Formula; System; Functional; Remark; Activation energy of the defect's diffusivity (charge +1, 100 to 400 °C) [eV]; Log10 of the diffusivity's Arrhenius prefactor in cm²/s (charge +1, 100 to 400 °C)
H at an interstitial site in amorphous In-Si-Zn oxide (In:Si:Zn = 3:1:2 at. ratio); 145-atom sample no. 6; HISS + transition-state theory with r2SCAN prefactors; "a learned potential made the glass; the activation energy is too high, to judge by measurements on In-Ga-Zn oxides"; 1.19; -1.9